First-principles data

* vacuum-separated Hf0.5Zr0.5O2 (100) slab containing 6 cation planes and constructed from the non-centrosymmetric orthorhombic structure (space group Pca2_1), polar along c, Hf and Zr alternating plane by plane, 1×2 supercell, clean, 1 Zn replacing Hf and 1 missing O per 51 Å² cell, dopants placed in the subsurface cation layer of the face that had the lower vacuum level prior to doping: r2SCAN+rVV10 (remark: not checked against measurements) average ECN of Zn 3.8, mean Zn bond distance 1.940 Å, mean QTAIM charge of Zn 1.32 e, smallest separation between zinc and a vacant oxygen site 2.38 Å, average change in bond vectors far from the dopants 0.12 Å